Formula; Symmetry; Method; Remark; Magnetic moment [μB per atom]
chromium aluminum carbide MAX phase; -; GGA-PBEsol; -; 0.00
tetragonal chromium(II) orthosilicate; I-42m, tetragonal; r2SCAN+U; -; 0.00
monoclinic Sb3Te7; C2, monoclinic; r2SCAN+rVV10; -; 0.00
monoclinic ScSn3Bi5; Pm, monoclinic; r2SCAN+rVV10; -; 0.00
rhombohedral Sc3TiMnP5; R3m, rhombohedral; r2SCAN+rVV10; -; 0.00
monoclinic MnTaN2; Cm, monoclinic; r²SCAN; the magnetic order is undecided; 1.00
triclinic CdI2Cl3; P-1, triclinic; r2SCAN+rVV10; -; 0.00
monoclinic RbAuBr3; C2/m, monoclinic; r2SCAN+rVV10; -; 0.00
orthorhombic lithium aluminum hydride; Pbcn, orthorhombic; r²SCAN; -; 0.00
tetragonal Ni3Pd5; P4/mmm, tetragonal; r²SCAN; -; 0.55
NaCu2Mg2CrV4O16; C2/m; r²SCAN; the magnetic order is undecided; 0.04
rhombohedral SrCe5Ni3; R-3m, rhombohedral; r²SCAN; -; 0.00
Cu3CdO4; Pm-3n; r2SCAN+U; -; 0.00
rhombohedral YMn2Co; R-3m, rhombohedral; r²SCAN; the magnetic order is undecided; 0.00
hexagonal NbMn4P5; P-6m2, hexagonal; r²SCAN; -; 0.00
cubic BiSc3O6; Ia-3, cubic; r2SCAN+rVV10; -; 0.00